Computed values

We ran GGA-PBEsol on monoclinic Ni₃PtSi₄ (Pm, No. 6) and found that its DOS within ~0.4 eV of E_F is 0.280 states/eV per atom, its G_VRH is 86.29 GPa, its Young's modulus (Voigt–Reuss–Hill average) is 224.4 GPa, its enthalpy of mixing ΔH_mix from the Pnma end members NiSi and PtSi is 4.080 meV per atom, its Voigt-Reuss-Hill Poisson ratio ν_VRH is 0.301 and its longitudinal sound speed in the polycrystalline material is 6.166 km s⁻¹.

We ran r²SCAN on a neutral vacancy on the H sublattice (V(H)) in rhombohedral TbC₃O₆H₃ (R3m, No. 160) (calculated in a cell of 26 atoms) (remark: doubtful: the cells may be in different spin or electronic states, so their differences needn't come from the stated change) and found that its DOS within ~0.4 eV of E_F is 0.048 states/eV per atom and its spin polarisation of the electronic states near the Fermi level is -75.81 %.

We ran r2SCAN+SOC on a neutral Ge vacancy in YRhAl4Ge2 (R-3m) (32-atom cell) and found that its DOS within ~0.4 eV of E_F is 0.275 states/eV per atom.

When a neutral vacancy on the Mo sublattice (V(Mo)) in tetragonal ordered W₀.₇₅Mo₀.₂₅ (I4/mmm, No. 139) (calculated in a cell of 32 atoms) is calculated with r2SCAN+SOC, the DOS within ~0.4 eV of E_F is 0.467 states/eV per atom.